MgCu2-type SrAl2 by DFT-r2SCAN (remark: metallic, and in good metals electrons carry most of the heat) -> electronic thermal conductivity κ_e at 300 K estimated using the Wiedemann-Franz law 42 W/m·K, bulk-to-shear modulus ratio 1.28, v_l 5.63 km s⁻¹, shear sound velocity 3.48 km s⁻¹, average sound velocity 3.84 km s⁻¹, Debye temperature (Θ_D) 399 K, minimum lattice thermal conductivity κ_min 0.85 W/m·K
V2CuGa (P4/mmm) by DFT-r2SCAN (remark: metallic, and in good metals electrons carry most of the heat) -> electronic thermal conductivity κ_e at 300 K estimated using the Wiedemann-Franz law 44 W/m·K, bulk-to-shear modulus ratio 2.38, v_l 5.50 km s⁻¹, shear sound velocity 2.85 km s⁻¹, average sound velocity 3.20 km s⁻¹, Debye temperature (Θ_D) 401 K, minimum lattice thermal conductivity κ_min 1.1 W/m·K
beta-LiSn (I41/amd) by DFT-r2SCAN (remark: metallic, and in good metals electrons carry most of the heat) -> electronic thermal conductivity κ_e at 300 K estimated using the Wiedemann-Franz law 34 W/m·K, bulk-to-shear modulus ratio 2.09, v_l 3.61 km s⁻¹, shear sound velocity 1.95 km s⁻¹, average sound velocity 2.18 km s⁻¹, Debye temperature (Θ_D) 234 K, minimum lattice thermal conductivity κ_min 0.55 W/m·K
hexagonal ZnHf4N2S (P-6m2) by DFT-r2SCAN (remark: metallic, and in good metals electrons carry most of the heat) -> electronic contribution to the thermal conductivity (WF law, PBEsol, 300 K) 18 W/m·K, bulk-to-shear modulus ratio 1.62, v_l 5.18 km s⁻¹, shear sound velocity 3.01 km s⁻¹, average sound velocity 3.34 km s⁻¹, Debye temperature (Θ_D) 405 K, minimum lattice thermal conductivity κ_min 1.0 W/m·K
hexagonal Ta2GeC (P6_3/mmc) by DFT-r2SCAN (remark: metallic, and in good metals electrons carry most of the heat) -> electronic thermal conductivity κ_e at 300 K estimated using the Wiedemann-Franz law 40 W/m·K, bulk-to-shear modulus ratio 1.98, v_l 5.37 km s⁻¹, shear sound velocity 2.95 km s⁻¹, average sound velocity 3.29 km s⁻¹, Debye temperature (Θ_D) 405 K, minimum lattice thermal conductivity κ_min 1.1 W/m·K
hexagonal Ti4C2AsSe (P-6m2) by DFT-r2SCAN (remark: metallic, and in good metals electrons carry most of the heat) -> electronic thermal conductivity κ_e at 300 K estimated using the Wiedemann-Franz law 23 W/m·K, bulk-to-shear modulus ratio 1.47, v_l 7.68 km s⁻¹, shear sound velocity 4.59 km s⁻¹, average sound velocity 5.08 km s⁻¹, Debye temperature (Θ_D) 637 K, minimum lattice thermal conductivity κ_min 1.7 W/m·K
Sc2RuZn3 (R-3m) by DFT-r2SCAN (remark: metallic, and in good metals electrons carry most of the heat) -> electronic thermal conductivity κ_e at 300 K estimated using the Wiedemann-Franz law 30 W/m·K, bulk-to-shear modulus ratio 2.13, v_l 5.43 km s⁻¹, shear sound velocity 2.92 km s⁻¹, average sound velocity 3.26 km s⁻¹, Debye temperature (Θ_D) 383 K, minimum lattice thermal conductivity κ_min 0.98 W/m·K
TbRuSi (Pnma) by DFT-r2SCAN (remark: metallic, and in good metals electrons carry most of the heat) -> electronic thermal conductivity κ_e at 300 K estimated using the Wiedemann-Franz law 9.7 W/m·K, bulk-to-shear modulus ratio 2.47, v_l 4.89 km s⁻¹, shear sound velocity 2.51 km s⁻¹, average sound velocity 2.81 km s⁻¹, Debye temperature (Θ_D) 320 K, minimum lattice thermal conductivity κ_min 0.81 W/m·K
Pd6Ge2Si (P-62m) by DFT-r2SCAN (remark: metallic, and in good metals electrons carry most of the heat) -> electronic contribution to the thermal conductivity (WF law, PBEsol, 300 K) 42 W/m·K, bulk-to-shear modulus ratio 3.37, v_l 4.91 km s⁻¹, shear sound velocity 2.26 km s⁻¹, average sound velocity 2.55 km s⁻¹, Debye temperature (Θ_D) 310 K, minimum lattice thermal conductivity κ_min 0.88 W/m·K
hexagonal Ti4AuC2Sb (P-6m2) by DFT-r2SCAN (remark: metallic, and in good metals electrons carry most of the heat) -> electronic thermal conductivity κ_e at 300 K estimated using the Wiedemann-Franz law 21 W/m·K, bulk-to-shear modulus ratio 2.21, v_l 5.73 km s⁻¹, shear sound velocity 3.05 km s⁻¹, average sound velocity 3.40 km s⁻¹, Debye temperature (Θ_D) 417 K, minimum lattice thermal conductivity κ_min 1.1 W/m·K
tetragonal intermetallic Ba2ZnGa4Al3 (P-4m2) by DFT-r2SCAN (remark: metallic, and in good metals electrons carry most of the heat) -> electronic thermal conductivity κ_e at 300 K estimated using the Wiedemann-Franz law 25 W/m·K, bulk-to-shear modulus ratio 1.59, v_l 4.40 km s⁻¹, shear sound velocity 2.57 km s⁻¹, average sound velocity 2.85 km s⁻¹, Debye temperature (Θ_D) 301 K, minimum lattice thermal conductivity κ_min 0.67 W/m·K
Ca2PdAl3 (R-3m) by DFT-r2SCAN (remark: metallic, and in good metals electrons carry most of the heat) -> electronic thermal conductivity κ_e at 300 K estimated using the Wiedemann-Franz law 49 W/m·K, bulk-to-shear modulus ratio 1.47, v_l 6.15 km s⁻¹, shear sound velocity 3.67 km s⁻¹, average sound velocity 4.06 km s⁻¹, Debye temperature (Θ_D) 445 K, minimum lattice thermal conductivity κ_min 1.0 W/m·K
tetragonal Sc2MgGe2 (scandium magnesium germanide) (P4/mbm) by DFT-r2SCAN (remark: metallic, and in good metals electrons carry most of the heat) -> electronic thermal conductivity κ_e at 300 K estimated using the Wiedemann-Franz law 24 W/m·K, bulk-to-shear modulus ratio 1.28, v_l 6.29 km s⁻¹, shear sound velocity 3.89 km s⁻¹, average sound velocity 4.29 km s⁻¹, Debye temperature (Θ_D) 476 K, minimum lattice thermal conductivity κ_min 1.1 W/m·K
rhombohedral Nb2AuC (niobium gold carbide) (R-3m) by DFT-r2SCAN (remark: metallic, and in good metals electrons carry most of the heat) -> electronic thermal conductivity κ_e at 300 K estimated using the Wiedemann-Franz law 25 W/m·K, bulk-to-shear modulus ratio 2.26, v_l 5.40 km s⁻¹, shear sound velocity 2.85 km s⁻¹, average sound velocity 3.19 km s⁻¹, Debye temperature (Θ_D) 384 K, minimum lattice thermal conductivity κ_min 1.0 W/m·K
β-Mg17Al12 by DFT-r2SCAN (remark: metallic, and in good metals electrons carry most of the heat) -> electronic thermal conductivity κ_e at 300 K estimated using the Wiedemann-Franz law 48 W/m·K, bulk-to-shear modulus ratio 2.01, v_l 6.50 km s⁻¹, shear sound velocity 3.56 km s⁻¹, average sound velocity 3.97 km s⁻¹, Debye temperature (Θ_D) 437 K, minimum lattice thermal conductivity κ_min 1.0 W/m·K
trigonal TaV3Ga2C2 (tantalum vanadium gallium carbide) (P3m1) by DFT-r2SCAN (remark: metallic, and in good metals electrons carry most of the heat) -> electronic thermal conductivity κ_e at 300 K estimated using the Wiedemann-Franz law 27 W/m·K, bulk-to-shear modulus ratio 1.52, v_l 6.58 km s⁻¹, shear sound velocity 3.90 km s⁻¹, average sound velocity 4.31 km s⁻¹, Debye temperature (Θ_D) 554 K, minimum lattice thermal conductivity κ_min 1.5 W/m·K